Compound & Symmetry & Case & Theory & Remark & Result \\
\hline
Co3Al & No. 225 & - & DFT-r2SCAN & - & lowest optical phonon at the zone centre (negative if imaginary) 220.7 cm⁻¹ \\
PoTeCl2 & No. 12 & - & DFT (LDA) & - & shear modulus (Hill average) 14.27 GPa; Young's modulus (Hill average) 36.34 GPa; highest zone-centre vibration of the computed cell 251.7 cm⁻¹; energy of mixing from PoCl and TeCl in the C2/m structure 1.026 meV/atom; Poisson's ratio (Hill average) 0.274 \\
In3AlNSb3 & No. 8 & - & DFT-r2SCAN & - & formation energy -0.11 eV/atom \\
HHgCl3 & P-1 & - & r²SCAN+D3(BJ) & - & electron effective mass 0.59 m_e \\
PbHg2ZnS4 & R3m & - & SCAN+rVV10 & doubtful: it includes the strain energy of another functional's geometry & formation energy -0.38 eV/atom \\
ZrHfN2 & No. 59 & - & PET-MAD-S 1.6 (machine-learned potential) & - & lowest optical phonon at the zone centre (negative if imaginary) 105.6 cm⁻¹ \\
AgInSe2O8 & No. 12 & - & DFT-r2SCAN & doubtful & hole mass (harmonic mean over directions) 3.971 m_e \\
C15 TaCo2 & - & - & DFT-r2SCAN & - & density of states within about 0.4 eV of the Fermi level 1.000 states/eV per atom; spin polarisation near the Fermi level 5.58 %; largest spin moment on one atom 1.502 μB \\
NaSnAs & No. 156 & - & DFT (LDA) & - & lowest optical phonon at the zone centre (negative if imaginary) 103.0 cm⁻¹ \\
WTiMo2S8 & No. 187 & - & HSE06+D3(BJ) & without LO-TO splitting & highest zone-center phonon 496 cm-1 \\
BaRh2GaAs & No. 107 & - & DFT-r2SCAN & - & formation energy -0.88 eV/atom \\
LiO2Cl & Cmcm & at 2 GPa & G0W0+BSE & - & binding energy of the lowest direct exciton 3.005 eV; refractive index at 589 nm with excitons 1.641 \\
Ti3MoAl2C2 & P3m1 & - & DFT-HSE06 & - & bulk modulus 167 GPa \\
ScMo2Si2 & No. 127 & - & r²SCAN+SOC & - & formation energy -0.50 eV/atom \\
MnZnO2 & P-4m2 & - & MS1 & - & volume 12.7 Å³/atom \\
Sc3AlN4 & No. 139 & +1% biaxial strain in the (001) plane & DFT-r2SCAN & - & energy relative to the unstrained cell 2.601 meV/atom; mean in-plane stress, positive in tension 4.090 GPa \\